Compound	Case	Functional	Remark	Result
reaction of F⁻ with the SiGe oxide cluster model SiF3-OGe(OH)3 that breaks the Si–O bond in aqueous solution	plus 3 explicit H2O, etchant conc. 1 M, proceeding associatively	ωB97M-V/SMD//B3LYP-D4	this method missed its lab check; the change with temperature is unreliable	ΔG‡ at 80 °C (maximum rise in G from the reactants or any prior minimum) 43.0 kJ/mol; base-10 logarithm of the per-bond Eyring rate in s⁻¹ at 80 °C and an etchant concentration of 1 mol L⁻¹ 6.5
cleavage of the Si–N bond by aqueous F⁻ in the Si(CH3)(NH2)2-NHSiH3 cluster model of SiCN	plus 3 explicit H2O, etchant conc. 1 M, proceeding associatively	ωB97M-V/SMD//B3LYP-D4	this method missed its lab check; the change with temperature is unreliable; ωB97M-V's Si-N barriers are far below those from measured etch rates	ΔG‡ at 80 °C (maximum rise in G from the reactants or any prior minimum) 104.6 kJ/mol; base-10 logarithm of the per-bond Eyring rate in s⁻¹ at 80 °C and an etchant concentration of 1 mol L⁻¹ -2.6
aqueous cleavage of the Si-H bond of Si(OSiH3)3-H (a cluster model of silicon's native oxide) by water (helped by HF)	plus 3 explicit H2O, etchant conc. 1 M, proceeding associatively	ωB97M-V/SMD//B3LYP-D4	this method missed its lab check; the change with temperature is unreliable	ΔG‡ at 80 °C (maximum rise in G from the reactants or any prior minimum) 126.9 kJ/mol; base-10 logarithm of the per-bond Eyring rate in s⁻¹ at 80 °C and an etchant concentration of 1 mol L⁻¹ -5.9
Ge–Si bond oxidation by peracetic acid (PAA) in water for the Ge(OSiH3)(SiH3)2-SiH3 cluster model of SiGe beneath its native oxide	extra explicit H2O: 3, etchant: 1 mol/L, reaction type: multistep oxidation	ωB97M-V/SMD//B3LYP-D4	this method missed its lab check; the change with temperature is unreliable; ωB97M-V's barriers for Ge and SiGe are far above those from measured etch rates	ΔG‡ at 80 °C (maximum rise in G from the reactants or any prior minimum) 95.6 kJ/mol; base-10 logarithm of the per-bond Eyring rate in s⁻¹ at 80 °C and an etchant concentration of 1 mol L⁻¹ -1.3
splitting of the Ge-H bond of the SiGe model compound Ge(SiH3)F2-H by the F⁻ anion in water	plus 3 explicit H2O, etchant conc. 1 M, proceeding associatively	ωB97M-V/SMD//B3LYP-D4	this method missed its lab check; the change with temperature is unreliable; ωB97M-V's barriers for Ge and SiGe are far above those from measured etch rates	ΔG‡ at 80 °C (maximum rise in G from the reactants or any prior minimum) 150.4 kJ/mol; base-10 logarithm of the per-bond Eyring rate in s⁻¹ at 80 °C and an etchant concentration of 1 mol L⁻¹ -9.4
Si-O scission by HO2⁻(aq) (no O-O scission in the anion, SiO2 modeled as the cluster Si(OSiH3)(OH)2-OSiH3)	plus 3 explicit H2O, etchant conc. 1 M, proceeding associatively	ωB97M-V/SMD//B3LYP-D4	this method missed its lab check; the change with temperature is unreliable	ΔG‡ at 80 °C (maximum rise in G from the reactants or any prior minimum) 67.2 kJ/mol; base-10 logarithm of the per-bond Eyring rate in s⁻¹ at 80 °C and an etchant concentration of 1 mol L⁻¹ 2.9
aqueous cleavage of the Sn-O bond of Sn(OH)3-OGa(OH)2(H2O) (a cluster model of an oxide of In, Ga, Zn or Sn, such as IGZO or ITO) by HF	3 extra explicit H2O, [etchant] = 1 M, incoming ligand coordinates to the metal first	ωB97M-V/SMD//B3LYP-D4	this method missed its lab check; the change with temperature is unreliable; the metal has fewer neighbors than in many solids, so may react far more easily than its film; the metal may hold too few waters; ωB97M-V's barriers on metals are below measured ones; forms with a further bridge, which can be much lower, were left out	ΔG‡ at 80 °C (maximum rise in G from the reactants or any prior minimum) 53.8 kJ/mol; base-10 logarithm of the per-bond Eyring rate in s⁻¹ at 80 °C and an etchant concentration of 1 mol L⁻¹ 4.9
hydrolytic cleavage of the vanadium–oxygen bond of the V2O5 model compound VO(OH)2-OVO(OH)2 by H3O⁺ in aqueous acid	3 extra explicit H2O, [etchant] = 1 M, hydrolysis pathway	ωB97M-V/SMD//B3LYP-D4	this method missed its lab check; the change with temperature is unreliable; probably too high, as the hydronium must stay beside the bond; the metal has fewer neighbors than in many solids, so may react far more easily than its film; the metal may hold too few waters; ωB97M-V's barriers on metals are below measured ones; forms with a further bridge, which can be much lower, were left out	ΔG‡ at 80 °C (maximum rise in G from the reactants or any prior minimum) 83.5 kJ/mol; base-10 logarithm of the per-bond Eyring rate in s⁻¹ at 80 °C and an etchant concentration of 1 mol L⁻¹ 0.5; ΔG‡ at 160 °C (maximum rise in G from the reactants or any prior minimum) 100.9 kJ/mol; base-10 logarithm of the per-bond Eyring rate in s⁻¹ at 160 °C and an etchant concentration of 1 mol L⁻¹ 0.8
the aqueous oxidation of the Si-H bond of Si(GeH3)2(SiH3)-H (a cluster model of SiGe) by H2O2	3 further explicit waters, etchant at 1 mol/L, multistep oxidation	ωB97M-V/SMD//B3LYP-D4	this method missed its lab check; the change with temperature is unreliable	ΔG‡ at 80 °C (maximum rise in G from the reactants or any prior minimum) 153.9 kJ/mol; base-10 logarithm of the per-bond Eyring rate in s⁻¹ at 80 °C and an etchant concentration of 1 mol L⁻¹ -9.9
the aqueous cleavage of the Ge-H bond of GeH(GeH3)2-H (a cluster model of germanium) by NH2O⁻	3 further explicit waters, etchant at 1 mol/L, direct path with no adduct	ωB97M-V/SMD//B3LYP-D4	this method missed its lab check; the change with temperature is unreliable; ωB97M-V's barriers for Ge and SiGe are far above those from measured etch rates	ΔG‡ at 80 °C (maximum rise in G from the reactants or any prior minimum) 135.5 kJ/mol; base-10 logarithm of the per-bond Eyring rate in s⁻¹ at 80 °C and an etchant concentration of 1 mol L⁻¹ -7.2
aqueous cleavage of the Si-O bond of Si(CH2Cl)(OH)2-OSiH3 (a cluster model of a low-k film or a silane's monolayer) by water	microsolvated by 3 additional waters, in pure water, associative channel	ωB97M-V/SMD//B3LYP-D4	this method missed its lab check; the change with temperature is unreliable	ΔG‡ at 80 °C (maximum rise in G from the reactants or any prior minimum) 103.2 kJ/mol; common logarithm of the transition-state theory (TST) rate per bond per second in pure water at 80 °C -2.4; ΔG‡ at 160 °C (maximum rise in G from the reactants or any prior minimum) 119.3 kJ/mol; common logarithm of the transition-state theory (TST) rate per bond per second in pure water at 160 °C -1.4
oxidation of the Ge–H bond in the Ge cluster model GeH2(GeH3)-H by H2O2 in aqueous solution	3 additional explicit water molecules, 1 M etchant, single-step oxidation	ωB97M-V/SMD//B3LYP-D4	this method missed its lab check; the change with temperature is unreliable; B3LYP-D4 and ωB97M-V disagree, so the saddle may be misplaced; probably too high, as this functional overestimates saddles with a long O-O bond; ωB97M-V's barriers for Ge and SiGe are far above those from measured etch rates	ΔG‡ at 80 °C (maximum rise in G from the reactants or any prior minimum) 177.4 kJ/mol; base-10 logarithm of the per-bond Eyring rate in s⁻¹ at 80 °C and an etchant concentration of 1 mol L⁻¹ -13.4
aqueous cleavage of the Si-H bond of SiH(SiH3)2-H (a cluster model of silicon) by F⁻ with NH4⁺	with 3 extra water molecules treated explicitly, 1 mol L⁻¹ preassembled etchant, via an associative pathway	ωB97M-V/SMD//B3LYP-D4	this method missed its lab check; the change with temperature is unreliable	ΔG‡ at 80 °C (maximum rise in G from the reactants or any prior minimum) 109.1 kJ/mol; base-10 logarithm of the per-bond Eyring rate in s⁻¹ at 80 °C and a pre-associated etchant concentration of 1 mol L⁻¹ -3.3
the aqueous cleavage of the Si-O bond of Si(OH)2-O in the ring Si(OH)2O(SiH2O)4 (a cluster model of SiO2) by water (helped by H3PO4)	3 further explicit waters, etchant at 1 mol/L, associative path	ωB97M-V/SMD//B3LYP-D4	this method missed its lab check; the change with temperature is unreliable	ΔG‡ at 80 °C (maximum rise in G from the reactants or any prior minimum) 101.3 kJ/mol; base-10 logarithm of the per-bond Eyring rate in s⁻¹ at 80 °C and an etchant concentration of 1 mol L⁻¹ -2.1; ΔG‡ at 160 °C (maximum rise in G from the reactants or any prior minimum) 119.3 kJ/mol; base-10 logarithm of the per-bond Eyring rate in s⁻¹ at 160 °C and an etchant concentration of 1 mol L⁻¹ -1.4
Si–Si bond scission in Si(SiH3)(OH)2-SiH3 (Si cluster model) by aqueous F⁻ in the presence of NH4⁺	with 3 extra water molecules treated explicitly, 1 mol L⁻¹ preassembled etchant, via an associative pathway	ωB97M-V/SMD//B3LYP-D4	this method missed its lab check; the change with temperature is unreliable	ΔG‡ at 80 °C (maximum rise in G from the reactants or any prior minimum) 50.8 kJ/mol; base-10 logarithm of the per-bond Eyring rate in s⁻¹ at 80 °C and a pre-associated etchant concentration of 1 mol L⁻¹ 5.4
Si–Ge bond oxidation by peracetic acid in water (SiH2(OH)–Ge(SiH3)3 cluster model of SiGe)	extra explicit H2O: 3, etchant: 1 mol/L, reaction type: multistep oxidation	ωB97M-V/SMD//B3LYP-D4	this method missed its lab check; the change with temperature is unreliable; ωB97M-V's barriers for Ge and SiGe are far above those from measured etch rates	ΔG‡ at 80 °C (maximum rise in G from the reactants or any prior minimum) 87.4 kJ/mol; base-10 logarithm of the per-bond Eyring rate in s⁻¹ at 80 °C and an etchant concentration of 1 mol L⁻¹ -0.1
H3PO4-promoted Si–O hydrolysis in water of Si(CH3)3-OSiH3 (a cluster model of low-k organosilicate glass)	extra explicit H2O: 3, etchant: 1 mol/L, pathway: direct, no adduct	ωB97M-V/SMD//B3LYP-D4	this method missed its lab check; the change with temperature is unreliable	ΔG‡ at 80 °C (maximum rise in G from the reactants or any prior minimum) 110.4 kJ/mol; base-10 logarithm of the per-bond Eyring rate in s⁻¹ at 80 °C and an etchant concentration of 1 mol L⁻¹ -3.5; ΔG‡ at 160 °C (maximum rise in G from the reactants or any prior minimum) 126.2 kJ/mol; base-10 logarithm of the per-bond Eyring rate in s⁻¹ at 160 °C and an etchant concentration of 1 mol L⁻¹ -2.3
the aqueous cleavage of the Si-Si bond of SiH(OH)-Si on an edge of a ten-atom cage cut from silicon and capped with H, as on a (100) face (a cluster model of silicon) by HF	3 further explicit waters, etchant at 1 mol/L, associative path	ωB97M-V/SMD//B3LYP-D4	this method missed its lab check; the change with temperature is unreliable	ΔG‡ at 80 °C (maximum rise in G from the reactants or any prior minimum) 76.9 kJ/mol; base-10 logarithm of the per-bond Eyring rate in s⁻¹ at 80 °C and an etchant concentration of 1 mol L⁻¹ 1.5
neutral aqueous hydrolysis of the Si-O bond in the HSQ model cluster SiH2(OSiH3)-OSiH3	microsolvated by 3 additional waters, in pure water, associative channel	ωB97M-V/SMD//B3LYP-D4	this method missed its lab check; the change with temperature is unreliable	ΔG‡ at 80 °C (maximum rise in G from the reactants or any prior minimum) 85.7 kJ/mol; common logarithm of the transition-state theory (TST) rate per bond per second in pure water at 80 °C 0.2; ΔG‡ at 160 °C (maximum rise in G from the reactants or any prior minimum) 99.8 kJ/mol; common logarithm of the transition-state theory (TST) rate per bond per second in pure water at 160 °C 0.9
the aqueous oxidation of the Ge-H bond of Ge(OH)3-H by H2O2	3 further explicit waters, etchant at 1 mol/L, multistep oxidation	ωB97M-V/SMD//B3LYP-D4	this method missed its lab check; the change with temperature is unreliable; probably too high, as this functional overestimates saddles with a long O-O bond; ωB97M-V's barriers for Ge and SiGe are far above those from measured etch rates	ΔG‡ at 80 °C (maximum rise in G from the reactants or any prior minimum) 151.0 kJ/mol; base-10 logarithm of the per-bond Eyring rate in s⁻¹ at 80 °C and an etchant concentration of 1 mol L⁻¹ -9.5
SiH(NH2)2–NHSiH3 + HF/H3O⁺ reaction in water (Si–N cleavage, cluster model of H-rich nitride or polysilazane)	with 3 extra water molecules treated explicitly, 1 mol L⁻¹ preassembled etchant, via an associative pathway	ωB97M-V/SMD//B3LYP-D4	this method missed its lab check; the change with temperature is unreliable; probably overstates the barrier, as another protonated group would leave first; ωB97M-V's Si-N barriers are far below those from measured etch rates	ΔG‡ at 80 °C (maximum rise in G from the reactants or any prior minimum) 28.3 kJ/mol; base-10 logarithm of the per-bond Eyring rate in s⁻¹ at 80 °C and a pre-associated etchant concentration of 1 mol L⁻¹ 8.7
the aqueous cleavage of the Si-N bond of Si(OSiH3)(NH2)2-NHSiH3 (a cluster model of silicon oxynitride) by water (helped by H3PO4)	3 further explicit waters, etchant at 1 mol/L, associative path	ωB97M-V/SMD//B3LYP-D4	this method missed its lab check; the change with temperature is unreliable; probably overstates the barrier, as another protonated group would leave first; ωB97M-V's Si-N barriers are far below those from measured etch rates	effective activation Gibbs energy at 80 °C (maximum rise above the lowest preceding minimum, reactants and off-path minima included) 93.5 kJ/mol; base-10 logarithm of the per-bond Eyring rate in s⁻¹ at 80 °C and an etchant concentration of 1 mol L⁻¹ -1.0; effective activation Gibbs energy at 160 °C (maximum rise above the lowest preceding minimum, reactants and off-path minima included) 92.6 kJ/mol; base-10 logarithm of the per-bond Eyring rate in s⁻¹ at 160 °C and an etchant concentration of 1 mol L⁻¹ 1.8
aqueous cleavage of the Hf-O bond of Hf(OH)3-OZr(OH)3 (a cluster model of doped or mixed HfO2) by HF	3 extra explicit H2O, [etchant] = 1 M, incoming ligand coordinates to the metal first	ωB97M-V/SMD//B3LYP-D4	this method missed its lab check; the change with temperature is unreliable; the metal has fewer neighbors than in many solids, so may react far more easily than its film; the metal may hold too few waters; ωB97M-V's barriers on metals are below measured ones; forms with a further bridge, which can be much lower, were left out	ΔG‡ at 80 °C (maximum rise in G from the reactants or any prior minimum) 80.2 kJ/mol; base-10 logarithm of the per-bond Eyring rate in s⁻¹ at 80 °C and an etchant concentration of 1 mol L⁻¹ 1.0
the aqueous cleavage of the Si-H bond of Si(SiH3)3-H (a cluster model of silicon) by water (helped by HF)	3 further explicit waters, etchant at 1 mol/L, associative path	ωB97M-V/SMD//B3LYP-D4	this method missed its lab check; the change with temperature is unreliable	ΔG‡ at 80 °C (maximum rise in G from the reactants or any prior minimum) 151.7 kJ/mol; base-10 logarithm of the per-bond Eyring rate in s⁻¹ at 80 °C and an etchant concentration of 1 mol L⁻¹ -9.6
the aqueous cleavage of the Si-N bond of Si(NHSiH3)3-NH2 (a cluster model of silicon nitride) by HF2⁻	3 further explicit waters, etchant at 1 mol/L, associative path	ωB97M-V/SMD//B3LYP-D4	this method missed its lab check; the change with temperature is unreliable; ωB97M-V's Si-N barriers are far below those from measured etch rates	ΔG‡ at 80 °C (maximum rise in G from the reactants or any prior minimum) 45.7 kJ/mol; base-10 logarithm of the per-bond Eyring rate in s⁻¹ at 80 °C and an etchant concentration of 1 mol L⁻¹ 6.1
aqueous cleavage of the Si-O bond of SiF-O at a corner of the cage Si4O6, whose other corners bear H (a cluster model of SiO2) by F⁻	plus 3 explicit H2O, etchant conc. 1 M, proceeding associatively	ωB97M-V/SMD//B3LYP-D4	this method missed its lab check; the change with temperature is unreliable; rough, as its top isn't a saddle	ΔG‡ at 80 °C (maximum rise in G from the reactants or any prior minimum) 53.3 kJ/mol; base-10 logarithm of the per-bond Eyring rate in s⁻¹ at 80 °C and an etchant concentration of 1 mol L⁻¹ 5.0
Si-Si scission by NH2O⁻(aq) (Si model cluster: Si(SiH3)(OH)2-SiH3)	plus 3 explicit H2O, etchant conc. 1 M, proceeding associatively	ωB97M-V/SMD//B3LYP-D4	this method missed its lab check; the change with temperature is unreliable	ΔG‡ at 80 °C (maximum rise in G from the reactants or any prior minimum) 33.3 kJ/mol; base-10 logarithm of the per-bond Eyring rate in s⁻¹ at 80 °C and an etchant concentration of 1 mol L⁻¹ 7.9
aqueous SiH2(SiH3)-H + H2O reaction (Si-H cleavage, Si cluster model)	direct pathway with no adduct intermediate, in pure water, 3 extra water molecules treated explicitly	ωB97M-V/SMD//B3LYP-D4	this method missed its lab check; the change with temperature is unreliable	ΔG‡ at 80 °C (maximum rise in G from the reactants or any prior minimum) 138.8 kJ/mol; common logarithm of the transition-state theory (TST) rate per bond per second in pure water at 80 °C -7.7; ΔG‡ at 160 °C (maximum rise in G from the reactants or any prior minimum) 152.4 kJ/mol; common logarithm of the transition-state theory (TST) rate per bond per second in pure water at 160 °C -5.4
splitting of the Ge-H bond of the SiGe model compound Ge(GeH3)2(SiH3)-H by the F⁻ anion in water	extra explicit H2O: 3, etchant: 1 mol/L, pathway: direct, no adduct	ωB97M-V/SMD//B3LYP-D4	this method missed its lab check; the change with temperature is unreliable; ωB97M-V's barriers for Ge and SiGe are far above those from measured etch rates	ΔG‡ at 80 °C (maximum rise in G from the reactants or any prior minimum) 186.8 kJ/mol; base-10 logarithm of the per-bond Eyring rate in s⁻¹ at 80 °C and an etchant concentration of 1 mol L⁻¹ -14.8
the aqueous cleavage of the Si-O bond of Si(OH)3-OSiH3 (a cluster model of SiO2) by HF2⁻	3 further explicit waters, etchant at 1 mol/L, associative path	ωB97M-V/SMD//B3LYP-D4	this method missed its lab check; the change with temperature is unreliable	ΔG‡ at 80 °C (maximum rise in G from the reactants or any prior minimum) 55.6 kJ/mol; base-10 logarithm of the per-bond Eyring rate in s⁻¹ at 80 °C and an etchant concentration of 1 mol L⁻¹ 4.6
the aqueous cleavage of the Si-Si bond of SiH(OH)-SiH2 in the ring SiH(OH)(SiH2)3 (a cluster model of amorphous silicon) by HF	3 further explicit waters, etchant at 1 mol/L, associative path	ωB97M-V/SMD//B3LYP-D4	this method missed its lab check; the change with temperature is unreliable	ΔG‡ at 80 °C (maximum rise in G from the reactants or any prior minimum) 64.4 kJ/mol; base-10 logarithm of the per-bond Eyring rate in s⁻¹ at 80 °C and an etchant concentration of 1 mol L⁻¹ 3.3
reaction of HCl with GeF3–OGe(OH)3 (model compound for GeO2) that cleaves the Ge–O linkage in aqueous solution	with 3 extra water molecules treated explicitly, 1 mol L⁻¹ preassembled etchant, via an associative pathway	ωB97M-V/SMD//B3LYP-D4	this method missed its lab check; the change with temperature is unreliable	ΔG‡ at 80 °C (maximum rise in G from the reactants or any prior minimum) 25.8 kJ/mol; base-10 logarithm of the per-bond Eyring rate in s⁻¹ at 80 °C and a pre-associated etchant concentration of 1 mol L⁻¹ 9.1